With LAK on r²SCAN geometries, we obtain for MgZnO2 (Pmc2₁) containing 6.6×10²⁰ cm⁻³ Si dopants on Mg sites (Si occupancy of 3.12% of the Mg sites) (ordered alloy, periodic array of neutral dopants, at the undoped r2SCAN lattice, no spin-orbit coupling) (remark: the same calculation in HSE06 missed its lab check; the Fermi level is uncertain) a Fermi level above the valence band edge of 3.837 eV and a rise of the absorption edge of 0.992 eV. With r²SCAN ΔSCF on r²SCAN+rVV10 geometries, we obtain for a Cl atom (bonded to 3 Co of the surface; one of 3 alike) of the adsorbed product of the step MoCl3* → MoCl2* + Cl* (earlier: MoCl5 dissociates at its bond to Cl, then the fragment gives Cl to the face) on clean Co(0001) (coverage 1.19 per nm²) (remark: its lab check passed, but had no case like this; the product may have lower forms) a core-level Cl 2p3/2 binding energy (from the Fermi level, calibrated to one measured line) of 198.59 eV. Calculations on the pre-reaction complex of the gas-phase oxidative addition Ru(CH2CHCH2)2 + CH4 → RuH(CH2CHCH2)2(CH3) (singlet) with r²SCAN-D4//ωB97X-D3(BJ) (remark: not checked against measurements) yield an enthalpy at 298 K relative to the separated reactants of -35.3 kJ/mol. With r²SCAN+rVV10, we obtain for a loss peak (mostly the O-H stretch of weakly hydrogen-bonded OH bonded to Si; the higher in wavenumber of 2 such) in the infrared difference spectrum (after less before, reacting groups only, field normal to the surface, 20 cm-1 line width) of the step O-MoOCl3* + H → O-MoOCl2* + HCl (earlier: MoOCl4 binds at O-H and loses Cl as HCl) on α-cristobalite SiO2(101) with 4.9 single silanols per nm² (1.6 nm² cell) (remark: such values missed their lab check in r2SCAN+rVV10; the product may have lower forms) a harmonic wavenumber of 3790 cm-1. With GGA-PBEsol, we obtain for the band of the scissor of CH2 bonded to C and Zn (one mode per cell) at the reacting site after the step ZnEt2 → ZnEt* + Et* on clean Ru(0001) (1.0 nm² cell) (remark: such values missed their lab check in r2SCAN+rVV10; the product may have lower forms) a harmonic wavenumber of 1373 cm-1. Calculations on the reaction cyclo[CCHCHCHCH]* → CHCHCHCCH* on Co/Si-terminated CoSi2(110) with harmonic transition-state theory on r²SCAN+rVV10//rev-vdW-DF2 (remark: the same calculation in rev-vdW-DF2 missed its lab check on barriers; the saddle is mainly another motion than the bond's breaking) yield a log10 of the forward rate constant in s⁻¹ (200 °C) of 2.3, a log10 of the forward rate constant in s⁻¹ (300 °C) of 4.2, a log10 of the forward rate constant in s⁻¹ (400 °C) of 5.5 and a log10 of the backward rate constant in s⁻¹ (300 °C) of -1.4. With HISS, we obtain for Zn on Al's site next to interstitial H in α-Al2O3 (R-3c) (net spin 2 μB at charge +2 and 1 μB at charge +1) (remark: it has rearranged away from the named sites; from an extrapolated curve; such values missed their lab check) a relaxation energy (charge +2, from the geometry of charge +1) of 1.76 eV. With LC-ωPBE-D3(BJ)/SMD//B3LYP-D4, we obtain for the aqueous cleavage of the Si-Si bond of SiF-Si at a corner of a ten-atom cage cut from silicon and capped with H, as on a (111) face (a cluster model of silicon) by acid hydrolysis with H3O⁺ (3 further explicit waters, etchant at 1 mol/L, associative path) (remark: this method missed its lab check; in ωB97M-V/SMD it lies below a neighboring minimum, so is no barrier from that side; probably too high, as the hydronium must stay beside the bond) a Gibbs energy of the third transition state relative to the separated reactants (2 H transfers, 25 °C) of 178.1 kJ/mol. Calculations on an O atom (of a hydroxyl; neighbours Ga at 1.86 Å (which has 4 O), Zn at 1.92 Å (4 O); H at 0.982 Å; 0.98 Å from the defect) at interstitial H (charge +1; as a hydroxyl; nearest metals Ga at 2.4 Å, Zn at 2.4 Å, In at 3.1 Å, Ga at 3.3 Å and Ga at 3.3 Å) in amorphous InGaZnO4 of low density (5.24 g/cm³) (1 eV broadening, energy scale calibrated to ZnO's measured peak) with r²SCAN with a full core hole (remark: not checked against measurements; a learned potential made the glass) yield a peak cross-section of the O K-edge absorption (1st of 2 peaks) of 1.78 Mb and a peak cross-section of the O K-edge absorption (2nd of 2 peaks) of 0.38 Mb. Calculations on an O atom (bonded to 3 Hf at 1.98 to 2.18 Å; 5.1 Å from the defect's centre; 3.3 Å into the amorphous HfO2 from the interface) at a Se vacancy with added 2 F (charge -1; spin moment 1 μB; 1.3 Å into the monolayer WSe2 from the interface) in a stack of single-layer WSe2 with an amorphous HfO2 overlayer with PBEsol ΔSCF on HSE06+D3(BJ) geometries (remark: atoms' shifts narrowly missed their lab check; one small model of the interface; the mean of any spin-split line) yield a core-level O 1s binding-energy shift (relative to the same atom without the defect) of -0.64 eV. With G0W0@ωB97X-D3(BJ)//ωB97X-D3(BJ), we obtain for gaseous W(CO)(N2) (name: carbonyl(dinitrogen)tungsten) (remark: not checked against measurements; a ground state's spin is unsure) a binding energy of occupied level 13 (counted from the highest, with levels of like energy grouped) of 33.4 eV and a binding energy of occupied level 14 (counted from the highest, with levels of like energy grouped) of 34.8 eV. With r²SCAN, we obtain for (Mg, Si)-codoped w-GaN with Mg on 8.33% and Si on 8.33% of cation sites ((0001) film at +2% biaxial strain, one quasi-random Ga40Mg4Si4N48 cell, single domain) (remark: not checked against measurements) an elastic constant C11 of 313 GPa, an elastic constant C12 of 98 GPa, an elastic constant C13 of 88 GPa, an elastic constant C33 of 336 GPa and an elastic constant C44 of 98 GPa. Calculations on nitrogen ingress at the Al/Rh-terminated (110) face of RhAl (1.3 N atoms/nm², from its most stable site on the surface to that up to 2.15 Å deep) with BEEF-vdW on rescaled rev-vdW-DF2 geometries (remark: not checked against measurements) yield an overall barrier (without zero-point energy) of 1.90 eV. With G0W0@r²SCAN + r²SCAN relaxation energies, we obtain for a vanadium substitutional on Li in ferroelectric lithium niobate (remark: less sure for a partly filled d or f shell; the host's gap is unsure; not converged with the cell's size; not checked against measurements) a transition level above valence band (+4/+3) of 2.38 eV. Calculations on a ferroelectric Pca2_1 Hf0.5Zr0.5O2(001) film sandwiched between O-terminated IrO2(100) electrodes under short-circuit conditions (8 cation planes thick, ordered alloy, rutile IrO2 strained to fit the film, abrupt single-domain model, polarization counted from cubic fluorite, with 1 O removed for each outermost cation at its top interface, polarized away from the top interface) with spin-polarized r²SCAN+rVV10 on geometries relaxed without spin (remark: the same calculation in HSE06 missed its lab check; an electrode reconstructed) yield an electron barrier (interface that the polarization points away from) of 2.37 eV, an electron barrier (interface that the polarization points toward) of 1.49 eV, a hole barrier (interface that the polarization points away from) of 2.21 eV and a hole barrier (interface that the polarization points toward) of 3.09 eV. With harmonic transition-state theory on rev-vdW-DF2, we obtain for the surface reaction WO2Cl2_ad → WO2Cl_ad + Cl_ad on Si-terminated WSi2(112) (tetragonal phase) in the presence of 12.9 coadsorbed O per nm² (1.24 nm² cell) (remark: this method missed its lab check on clean surfaces' barriers; the surface itself rearranges; an adsorbed state may be short-lived; it may split as it lands; may include a further rebuilding of the surface) a log10 of the forward rate constant in s⁻¹ (200 °C) of 0.3, a log10 of the forward rate constant in s⁻¹ (300 °C) of 2.4 and a log10 of the forward rate constant in s⁻¹ (400 °C) of 3.8.